{"formula": "[B(O₂)(OH)₃]²⁻ dissolved in water", "case": "tetrahedral, singlet, ligand bound by 1 O; ligand, in any protonation state: peroxide", "xc": "ωB97M-V/SMD//B3LYP-D4 with no outer waters", "HOMO energy [eV]": -7.695, "LUMO eigenvalue (state may have diffuse character) [eV]": 0.981, "solvation energy from a continuum solvent model [kJ mol⁻¹]": -1008.3, "dipole moment in the center-of-mass frame [D]": 3.56}